With DFT (r2SCAN), we obtain for B2 Cr2 Si1 (#65) a bulk modulus B of 291 GPa.

With DFT (r2SCAN), we obtain for Ag1 S2 Sc1 (#166) a bulk modulus B of 78 GPa.

With DFT (PBEsol), we obtain for tungsten aluminium boride MAB phase a bulk modulus B of 240 GPa.

With DFT (PBEsol), we obtain for Be1 Cu1 (#129) a bulk modulus B of 151 GPa.